At the PBEsol ΔSCF on r²SCAN+rVV10 geometries level, a Hf atom (bonded to H and 8 C, and to 4 Ru of the surface) of intact adsorbed HfCp2Me2 on clean Ru(0001) surface (coverage 0.99 per nm²) (remark: its lab check passed, but had no case like this; partly dissociated, with a bond stretched by over 18%; its calibration, in a metal, may not carry over; less sure for a transition metal in a compound) shows a core-level Hf 4f7/2 binding energy (from the Fermi level, calibrated to one measured line) of 15.20 eV.
According to r²SCAN+rVV10, the ligand transfer F* + BCl3 → Cl* + BFCl2, which hands Cl to a top Al atom (originally bonded to 6 F) on α-AlF3(01-12) at its sixfold-coordinated site (1.92 nm² cell) (remark: not checked against measurements) has an adsorption energy before reaction (negative if bound) of -1.08 eV, a reaction energy (from the separated reactants to the separated products) of -0.25 eV, a reaction energy (from the separated reactants to the adsorbed products, before desorption) of -0.87 eV and a desorption energy of the gaseous product of 0.61 eV.